Simulation summary

Task: estimate the PBEsol result for Ba2SrHgO4 (P2/m, no. 10) (remark: doubtful).
Answer: average ε_∞ 4.919 and isotropically averaged refractive index n(λ → ∞) 2.218